Simulation summary

r²SCAN on HSE06 geometries gives an Au dopant on an Al site in wurtzite AlN in P6₃mc (charge +2, spin 1, about C3v symmetry, nucleus: Al with 4 N at 1.86 to 1.89 Å, 1.89 Å from the atom with the most spin, mean of 6 alike) (remark: the isotropic part lacks core polarization) a ²⁷Al isotropic hyperfine coupling constant of -4.58 MHz and a ²⁷Al anisotropic hyperfine constant b (A∥ = a + 2b) of 0.84 MHz. r²SCAN+rVV10 gives a rearranged form of bare C54-TiSi2(001), after adsorbing 5.1 I per nm² (1.57 nm² cell) (remark: a rebuilt layer, which a real surface needn't reach) a no. of broken back bonds (whole cell) of 15. r²SCAN ΔSCF on r²SCAN+rVV10 geometries gives a surface Zn atom (bonded to 3 O, and to Cl of the adsorbate; 1.3 Å below the adsorbate-free surface's top heavy atom) beside reacted SiHCl3 (split into Cl2HSi (on O) and Cl (on Zn)) on hydroxylated wurtzite ZnO(0001), with 5.6 bridging OH per nm² (coverage 0.92 per nm²) (remark: its lab check passed, but had no case like this; the slab has an unscreened polarization field; the slab's own field lowers the top's lines by roughly 0.2 eV against the substrate's; its calibration, in a metal, may not carry over; other products may be lower) a Zn 2p3/2 core ionization energy (relative to the vacuum level of the surface with no adsorbate, calibrated using one experimental peak) of 1024.12 eV. r²SCAN+rVV10 predicts that a surface Si atom (bonded to 2 Si, and to C of the adsorbate; 0.3 Å above the adsorbate-free surface's top heavy atom) beside intact adsorbed pyridine on clean silicon (111) surface with its 2×2 adatom–rest-atom reconstruction (coverage 0.65 per nm²) (remark: the real surface's full reconstruction is left out) has a Si–Si bond length of 2.44 Å and a surface–adsorbate Si–C bond length of 2.04 Å. HSE gives an Ag dopant on a Zr site in monoclinic ZrO₂ (charge -2, spin 1/2, about C1 symmetry, nucleus: O with 2 Zr at 1.97 to 2.09 Å and 1 Ag at 2.08 Å, 2.08 Å from the atom with the most spin) a ¹⁷O principal hyperfine coupling constant (smallest in magnitude) of -37.4 MHz, a ¹⁷O HFC principal value Aii (second largest in magnitude) of -37.8 MHz, a ¹⁷O HFC principal value Aii (greatest in magnitude) of -90.4 MHz and a core-polarization contribution to the ¹⁷O isotropic hyperfine coupling constant of 14.4 MHz. ωB97M-V with measured sublimation enthalpies and rev-vdW-DF2's formation energy of the solid gives the reaction 6 [AlH(CH3)2]2(g) + 1/2 [ScCl3]2(g) → Al3Sc(s) + 6 Al(CH3)3(g) + 3 Al(CH3)2Cl(g) + 6 H2(g) (remark: this method missed its lab check) a ΔH_rxn(298 K) of 3.28 eV. rev-vdW-DF2 on r²SCAN+rVV10 geometries gives the reaction Al-O + NH3 → Al-NH2 + H-O of one molecule with one Al-O bond in a-Al₃O₃N (lowest found in a search over such bonds) (remark: the same calculation in r2SCAN+rVV10 missed its lab check on reaction energies; a learned potential made the glass; the search is unsure in glasses with a metal; the attacked bond doesn't fully break) an energy of the product minus that of the free molecule plus the empty glass of 0.40 eV. ωB97X-D3(BJ) predicts that the gas-phase protolysis Al(C2H5)2I + HI → Al(C2H5)I2 + C2H6 has a length of the reacting Al–C bond in the first reactant of 1.95 Å, a Mayer bond order (MBO) of the reactive Al–C bond in the first reactant of 1.06, an Al Hirshfeld charge (first reactant) of 0.51 e, a bond distance d(H–I) (reactant 2, reacting bond) of 1.61 Å and a Mayer bond order (MBO) of the reactive H–I bond in the second reactant of 0.99. rev-vdW-DF2//r²SCAN+rVV10 gives the reaction O-H* + O-Si(SiCl3)Cl2* → (O)2Si(SiCl3)Cl* + HCl (later ligand exchange; following O-H* + Si2Cl6 → O-Si(SiCl3)Cl2* + HCl; the grafted Si is bonded to one OH of the surface; SiCl3 = trichlorosilyl) on hydroxylated m-HfO₂(1̄11) (2.3 terminal OH nm⁻², 2.3 bridging OH nm⁻²) (1.31 nm² cell) (remark: r2SCAN+rVV10 missed its lab check on barriers; a surface group had already gained or lost an atom, unlike in the equation; the saddle covers only part of the step; the starting fragment isn't quite the equation's) an activation energy of 0.76 eV and an overall energy barrier including desorption (largest rise from any state to a subsequent one) of 1.16 eV. r²SCAN-D4/SMD//B3LYP-D4 gives the Si-H bond of SiF₃-H broken by aqueous OH⁻ in the presence of N(CH₃)₄⁺ (3 further explicit waters, etchant at 1 mol/L, its parts already together, associative path) (remark: this method missed its lab check; the change with temperature is unreliable; another path, with a much lower barrier, may be taken instead) a log10 of the reaction rate per bond in 1/s from the Eyring equation at 80 °C with the preassociated etchant complex at 1 M of 0.6. LAK ΔSCF on r²SCAN geometries gives an O atom (neighbours Ga at 1.76 Å (which has 4 O), Ga at 1.78 Å (4 O)) in amorphous Ga₂O₃ (defect-free, quenched sample 5) (remark: not checked against measurements; a learned potential made the glass) an EB(O 1s) − ⟨EB(O 1s, defect-free film)⟩ of -1.03 eV. optB88-vdW//rev-vdW-DF2 gives the reaction Al(N(CH3)2)3* + ZrCpCl3* → Al(N(CH3)2)3Cl* + ZrCpCl2* on Al-terminated D023-ZrAl3(110) (remark: this method puts whole depositions too far uphill) an energy of reaction with all species adsorbed separately of -0.15 eV. optB88-vdW//rev-vdW-DF2 gives the reaction Ru(dmpd)2* → Ru(dmpd)* + dmpd* on Ru(10-15) precovered with 5.9 NH per nm² (1.69 nm² cell, dmpd: 2,4-dimethylpentadienyl) (remark: the same calculation in rev-vdW-DF2 missed its lab check on clean surfaces' barriers; the layer rearranges into a higher form than its reference, and a lower one may exist; the search may have missed a lower arrangement of the layer; DFT didn't follow the whole path) an activation energy (Ea) relative to the adsorbed reactant state of 0.11 eV and an apparent activation barrier, referenced to the gas-phase reactant of -1.62 eV. RPBE at r²SCAN's lattice gives a N dopant on an O site next to an Y dopant on a Hf site in HfZrO₄ in Pc (polar orthorhombic phase, Hf and Zr in alternate (001) planes, charge 0, at a 3-fold site of O, C1 symmetry) a bond length r(N–O) in the defect centre of 1.539 Å. r²SCAN on PBEsol geometries gives Cu_Pt at the 60° 1/2⟨110⟩ dislocation in Pt in Fm3̄m (Burgers vector 1/2⟨110⟩, line along ⟨110⟩, glide plane (111), one defect per 8.3 Å of line) (remark: this method missed its lab check in other metals) a defect–dislocation binding energy, positive for attraction of 0.01 eV. PBE0-D3(BJ)/SMD//B3LYP-D4 with no outer waters gives the reaction [Cr(C₂H₄NO₂)(H₂O)₄]²⁺ + C₂H₄NO₂⁻ ⇌ [Cr(C₂H₄NO₂)₂(H₂O)₂]⁺ + 2 H₂O in aqueous solution (ligand, in any protonation state: glycinate) (remark: the same calculation in ωB97M-V/SMD missed its lab check; the method's mean absolute error on like measurements is 10.0 log units) a log K for binding at 25 °C of 20.2. r²SCAN+rVV10 gives an orthorhombic (Pca2_1) Hf₀.₅Zr₀.₅O₂(001) ferroelectric capacitor with Ti-terminated TiN(111) electrodes at zero bias (8 cation planes thick, ordered alloy, rock-salt TiN strained to fit the film, single domain, polarization counted from cubic fluorite, with Si in place of all the outermost cations at its top interface, polarized toward the top interface, at the interface that the polarization points away from) (remark: not checked against measurements; an interface reacted) an interfacial separation (outermost film cations to first electrode plane) of 2.77 Å, a first-layer buckling of the electrode of 0.13 Å, a σ_Bader (electrode half next to the interface) of 6.12 e/nm², an average Bader charge of the film's outermost O atoms of -1.40 e and a maximum protrusion of film oxygen beyond the film's outermost cations of 1.64 Å. HISS gives substitutional Cd in diamond (C) (net spin 1 μB at charge -1 and 0 μB at charge -2) (remark: this method missed its lab check) a charge-state transition level (2−/−) referenced to the VBM of 3.83 eV and a charge-state transition level (2−/−) under the CBM of 2.19 eV. HSE predicts that a La dopant on a Hf site next to the O vacancy in zircon-type HfSiO₄ (charge +2, spin 1/2, about C1 symmetry, nucleus: O with 1 Si at 1.65 Å and 2 Hf at 2.10 to 2.88 Å, with the most spin) (remark: the defect's images may have set the spin's place) has a p-orbital spin population in the atom's PAW sphere of 0.496 electrons. r²SCAN molecular dynamics predicts that a PKA on the N sublattice of GaN in P6₃mc (wurtzite structure, bonded to 4 Ga, 192-atom cell at 0 K, kicked about 3° off [000-1], 3° from pointing at a bonded neighbour, on a line that passes 0.1 Å from the Ga atom 1.9 Å ahead) (remark: not checked against measurements; the pseudopotentials are a few % off in the closest collision; from the kinematics of one head-on collision with a free atom) has a threshold Xe ion energy for any lasting displacement damage of 203 eV and a minimum electron kinetic energy to reach the recoil threshold for any residual lattice damage of 339 keV. HSE06 on r²SCAN geometries gives a Zn atom (bonded to 5 O; to 4 O without the defect; 3.96 Å from the defect) at an O vacancy holding two H (charge 0; as two H on metals; the missing O was bonded to 2 Ga and 1 Zn; nearest metals Ga at 1.8 Å, Ga at 2.1 Å, Zn at 2.1 Å, Ga at 3.5 Å and Zn at 3.7 Å) in gallium zinc oxide (amorphous, 1 Ga per 1 Zn) (remark: such values missed their lab check; a learned potential made the glass) a QCC C_Q for Zn-67 of 21.3 MHz. GGA-PBEsol predicts that Fe_1 on W(110) (remark: the same calculation in r2SCAN+rVV10 missed its lab check on barriers) has a lowest hopping diffusion barrier of 0.589 eV. DD-RSH-CAM predicts that an Er dopant on a Ti site in tetragonal PbTiO₃ (remark: this method missed its lab check; 4f levels left out) has a charge-state transition level (−/0) referenced to the VBM of 0.48 eV and a charge-state transition level (−/0) under the CBM of 3.38 eV. ωB97X-D3(BJ) gives the TS of the ligand exchange MoI₄(g) + BCl₃(g) → MoClI₃(g) + BCl₂I(g) (triplet path, step 1 of 2) a magnitude of the imaginary vibrational frequency of 92 cm⁻¹, an overall charge on the first reactant's atoms by Hirshfeld (stockholder) partitioning of 0.07 e and a net spin population (α − β) on the first reactant moiety of 1.95. r²SCAN-D4//ωB97X-D3(BJ) predicts that the reactant adduct of the vapor-phase abstraction step RhH(CO)₄ + Br → Rh(CO)₄ + HBr (doublet) (remark: not checked against measurements) has a relative enthalpy ΔH at 298 K (isolated reactants taken as zero) of -73.4 kJ/mol. optB88-vdW on rev-vdW-DF2 geometries gives an ordered monolayer of the phosphonic acid C10H6F17O3P (R-PO(OH)2 → RPO3* + H2, R = 1H,1H,2H,2H-perfluorodecyl) on clean Al(111) (remark: this kind of calculation missed its lab check) a SAM packing density with the lowest energy per adsorbate (2.42 vs 2.9 vs 3.63) of 2.90 molecules/nm². rev-vdW-DF2 gives the band of the antisymmetric Si-O stretch of O bonded to two Si (one mode per cell) at the reacting site before the step O-SiMe3* + WF6 → O-WF5* + SiMe3F (earlier: SiMe3(NMe2) binds at O-H and loses NMe2 as HNMe2) on hydroxylated (101) face of α-cristobalite SiO₂ with 4.9 OH nm⁻² present as single silanols (1.6 nm² cell) (remark: not checked against measurements) an out-of-plane IR intensity per cell of 380 km/mol. PBEsol on HSE06 geometries predicts that a N dopant on an As site next to H in an interstitial position in zinc-blende GaAs in F4̄3m (charge 0, spin 1/2, about C3v symmetry, nucleus: As with 4 Ga at 2.45 Å, 6.08 Å from the atom with the most spin, mean of 3 alike) has a ⁷⁵As nuclear quadrupole coupling constant of -2.87 MHz and a N↑ − N↓ in the atom's Voronoi cell of 0.020 electrons. r²SCAN predicts that a Si dopant on an Al site next to H in an interstitial position in α-Al₂O₃ (net spin 1 μB at charge -1 and 0 μB at charge -2, in a metastable form at charge -1) (remark: it has rearranged away from the named sites; this method missed its lab check) has a charge-state transition level (2−/−) referenced to the VBM of 5.77 eV and a charge-state transition level (2−/−) under the CBM of 1.38 eV. PBEsol on r²SCAN geometries gives vacancy-mediated migration of Ca in Mo₃Al in Pm3̄n (on Mo's site, paired with a vacancy of Mo, rich limits set by the pure elements or spontaneous vacancies, ignoring other compounds) (remark: the same calculation in r2SCAN missed its lab check; an upper bound; diffusion in real samples may be far faster) a Q with thermal equilibrium vacancies (Mo-rich limit) of 6.07 eV and a Q with thermal equilibrium vacancies (Al-rich limit) of 5.75 eV. r²SCAN predicts that an In atom (bonded to 6 O; 3.79 Å from the defect) at an O vacancy (charge 0; the missing O was bonded to 3 In; nearest metals In at 1.5 Å, In at 2.3 Å, In at 2.8 Å, In at 3.8 Å and In at 3.9 Å) in amorphous oxide with a metal composition of In:Ga:Zn = 4:1:1 (remark: not checked against measurements; a learned potential made the glass; includes a lasting rearrangement of the glass; with the core hole its sign may differ) has an In 1s binding energy shift in the initial-state approximation, relative to the In mean in the pristine film of -0.62 eV and an In 1s BE shift (initial state only, same atom, defective minus pristine) of -0.10 eV. r²SCAN+rVV10 + transition-state theory with a kT/h prefactor predicts that near-interface V_O, SiO₂ on Si-strained Si₀.₇₅Ge₀.₂₅(110) (0.1 Å into the Si0.75Ge0.25 from interface 1, total charge 0, reaction: Si-Si + H2O → Si-OH + H-Si) (remark: one path at one site in one model; an end point may not be fully relaxed; not checked against measurements) has a log10 of the forward rate constant (s⁻¹) from the ZPE-corrected barrier at 125 °C of -4.8, a log10 of the forward rate constant (s⁻¹) from the ZPE-corrected barrier at 400 °C of 2.7, a zero-point-corrected log10 of the reverse reaction rate in s⁻¹ at 125 °C of -11.7 and a zero-point-corrected log10 of the reverse reaction rate in s⁻¹ at 400 °C of -1.4.